Task: estimate the DFT (PBE) result for Co3 Fe5 in Cmmm, orthorhombic (-0.75% biaxial strain in the (001) plane).
Answer: density of states within about 0.2 eV of the Fermi energy 0.737 states/eV per atom, spin polarization near the Fermi level -46.12 %, largest single-site spin moment (m_max) 2.602 μB, strain energy 1.611 meV atom⁻¹ and mean in-plane stress (negative in compression) -2.778 GPa

Q: What does DFT (PBE) give for Zn4ZrSb2As2 in P4/mmm?
A: The density of states within about 0.2 eV of the Fermi energy is 0.288 states/eV per atom.

Task: estimate the DFT (LDA) result for ordered W0.5Mo0.5NBr in P-6m2, hexagonal (at 5 GPa).
Answer: density of states within about 0.2 eV of the Fermi energy 0.581 states/eV per atom

Task: estimate the DFT (r2SCAN) result for PtAu in Pm-3m.
Answer: density of states within about 0.2 eV of the Fermi energy 0.702 states/eV per atom, average v_F 4.557 10⁵ m/s and relative energy vs. the P-6m2 polymorph 75.44 meV atom⁻¹